DFT results

Crystal & Symmetry & System & Theory & Surface energy [J/m^2] \\
\hline
AuRu$_2$Y$_3$ & P4/mmm & (001) face & DFT-r2SCAN & 1.20 \\